Relaxed structures from a DFT study of a neutral Si atom on C's site in H-covered diamond(110)

They can include metastable forms and reference structures, such as a clean host or a free molecule. Learned potentials proposed many of the starting structures, and made any amorphous part.

A slab (C191H48Si), relaxed in r2SCAN+rVV10 with the first 48 atoms held:
240
Lattice="10.0618 0 0 0 10.6722 0 0 0 22.5" pbc="T T F"
H 0 0.266 6
H 2.515 0.266 6
H 5.031 0.266 6
H 7.546 0.266 6
H 1.258 2.402 6
H 3.773 2.402 6
H 6.289 2.402 6
H 8.804 2.402 6
H 0 3.823 6
H 2.515 3.823 6
H 5.031 3.823 6
H 7.546 3.823 6
H 1.258 5.96 6
H 3.773 5.96 6
H 6.289 5.96 6
H 8.804 5.96 6
H 0 7.381 6
H 2.515 7.381 6
H 5.031 7.381 6
H 7.546 7.381 6
H 1.258 9.517 6
H 3.773 9.517 6
H 6.289 9.517 6
H 8.804 9.517 6
C 0 0.889 6.882
C 2.515 0.889 6.882
C 5.031 0.889 6.882
C 7.546 0.889 6.882
C 1.258 1.779 6.882
C 3.773 1.779 6.882
C 6.289 1.779 6.882
C 8.804 1.779 6.882
C 0 4.447 6.882
C 2.515 4.447 6.882
C 5.031 4.447 6.882
C 7.546 4.447 6.882
C 1.258 5.336 6.882
C 3.773 5.336 6.882
C 6.289 5.336 6.882
C 8.804 5.336 6.882
C 0 8.004 6.882
C 2.515 8.004 6.882
C 5.031 8.004 6.882
C 7.546 8.004 6.882
C 1.258 8.893 6.882
C 3.773 8.893 6.882
C 6.289 8.893 6.882
C 8.804 8.893 6.882
C 1.255 2.667 8.129
C 3.767 2.667 8.129
C 6.295 2.667 8.129
C 8.806 2.667 8.129
C 0 3.555 8.129
C 2.512 3.554 8.129
C 5.031 3.564 8.099
C 7.55 3.554 8.129
C 1.256 6.228 8.128
C 3.756 6.249 8.119
C 6.305 6.249 8.119
C 8.806 6.228 8.128
C 0 7.112 8.129
C 2.509 7.123 8.124
C 5.031 7.121 8.128
C 7.553 7.123 8.124
C 1.254 9.778 8.126
C 3.772 9.781 8.129
C 6.29 9.781 8.129
C 8.808 9.778 8.126
C 0 10.666 8.127
C 2.507 10.658 8.123
C 5.031 10.666 8.129
C 7.555 10.658 8.123
C 5.031 4.549 9.258
C 0 0.883 9.39
C 2.5 0.863 9.377
C 5.031 0.877 9.394
C 7.562 0.863 9.378
C 3.741 1.742 9.381
C 6.321 1.742 9.381
C 1.251 1.772 9.389
C 8.811 1.772 9.389
C 0 4.445 9.392
C 2.51 4.446 9.389
C 7.552 4.446 9.389
C 1.256 5.336 9.392
C 8.806 5.336 9.392
C 3.759 5.369 9.366
C 6.303 5.369 9.366
C 0 8 9.393
C 2.513 8.005 9.393
C 5.031 8.006 9.393
C 7.549 8.005 9.393
C 1.255 8.89 9.393
C 3.772 8.892 9.393
C 6.29 8.892 9.393
C 8.807 8.89 9.393
C 3.628 2.56 10.658
C 6.434 2.56 10.658
C 1.234 2.666 10.656
C 8.828 2.666 10.656
C 2.473 3.543 10.657
C 7.589 3.543 10.657
C 0 3.553 10.656
Si 5.031 3.557 10.666
C 1.258 6.223 10.656
C 3.772 6.234 10.659
C 6.29 6.234 10.659
C 8.804 6.223 10.656
C 0 7.111 10.656
C 2.514 7.117 10.658
C 5.031 7.119 10.658
C 7.548 7.117 10.658
C 1.254 9.776 10.656
C 3.771 9.777 10.656
C 6.291 9.777 10.657
C 8.808 9.775 10.656
C 0 10.668 10.656
C 2.509 10.66 10.656
C 5.031 10.664 10.656
C 7.553 10.66 10.656
C 0 0.883 11.921
C 2.5 0.863 11.936
C 5.031 0.877 11.92
C 7.562 0.863 11.936
C 3.742 1.743 11.935
C 6.32 1.743 11.935
C 1.251 1.772 11.922
C 8.811 1.772 11.922
C 0 4.445 11.919
C 2.51 4.446 11.927
C 7.552 4.446 11.927
C 1.256 5.336 11.921
C 8.806 5.336 11.921
C 0 7.999 11.919
C 2.513 8.005 11.922
C 5.031 8.006 11.922
C 7.549 8.005 11.922
C 1.255 8.889 11.92
C 3.772 8.892 11.92
C 6.29 8.892 11.92
C 8.807 8.889 11.92
C 3.758 5.369 11.956
C 6.303 5.369 11.956
C 5.031 4.549 12.076
C 1.255 2.665 13.181
C 3.767 2.666 13.19
C 6.295 2.666 13.19
C 8.806 2.665 13.181
C 0 3.557 13.18
C 2.512 3.557 13.185
C 5.031 3.57 13.237
C 7.549 3.557 13.185
C 1.256 6.226 13.183
C 3.757 6.248 13.201
C 6.305 6.248 13.201
C 8.806 6.226 13.183
C 0 7.114 13.182
C 2.507 7.127 13.192
C 5.031 7.125 13.189
C 7.554 7.127 13.192
C 1.253 9.773 13.186
C 3.771 9.778 13.182
C 6.291 9.778 13.182
C 8.809 9.773 13.186
C 0 10.667 13.182
C 2.505 10.658 13.187
C 5.031 10.668 13.181
C 7.557 10.658 13.188
C 0 0.89 14.442
C 2.512 0.888 14.445
C 5.031 0.891 14.442
C 7.55 0.888 14.446
C 1.256 1.773 14.443
C 3.771 1.774 14.448
C 6.291 1.773 14.448
C 8.806 1.773 14.443
C 0 4.449 14.443
C 2.514 4.45 14.449
C 7.548 4.45 14.449
C 1.257 5.333 14.445
C 8.805 5.333 14.445
C 0 8.004 14.447
C 5.031 8.011 14.449
C 1.253 8.889 14.449
C 3.771 8.892 14.446
C 6.29 8.892 14.446
C 8.809 8.889 14.449
C 5.031 4.449 14.493
C 3.769 5.338 14.461
C 6.293 5.338 14.461
C 2.509 8.013 14.45
C 7.553 8.013 14.45
C 1.256 2.684 15.674
C 3.77 2.681 15.686
C 6.292 2.681 15.686
C 8.806 2.684 15.674
C 0 3.538 15.673
C 2.513 3.537 15.679
C 5.031 3.534 15.714
C 7.549 3.537 15.679
C 1.257 6.243 15.677
C 3.77 6.25 15.688
C 6.292 6.25 15.688
C 8.805 6.243 15.677
C 0 7.094 15.677
C 2.511 7.101 15.682
C 5.031 7.101 15.682
C 7.551 7.101 15.682
C 1.254 9.802 15.678
C 3.772 9.803 15.676
C 6.29 9.803 15.676
C 8.807 9.802 15.678
C 0 10.656 15.676
C 2.513 10.653 15.678
C 5.031 10.655 15.675
C 7.549 10.653 15.678
H 0 0.583 16.591
H 2.512 0.577 16.594
H 5.031 0.581 16.589
H 7.55 0.577 16.594
H 1.254 2.087 16.59
H 3.756 2.078 16.597
H 6.305 2.078 16.597
H 8.808 2.087 16.59
H 0 4.135 16.589
H 2.51 4.133 16.595
H 5.031 4.107 16.646
H 7.552 4.133 16.595
H 1.257 5.644 16.592
H 8.805 5.644 16.592
H 3.771 5.656 16.606
H 6.291 5.656 16.606
H 0 7.691 16.593
H 2.504 7.698 16.597
H 5.031 7.701 16.596
H 7.558 7.698 16.597
H 1.253 9.206 16.594
H 3.773 9.205 16.591
H 6.288 9.205 16.591
H 8.809 9.206 16.594
